According to HSE12s, Ni2AgSn4 in R-3m, rhombohedral has a theoretical band gap of 0.00 eV.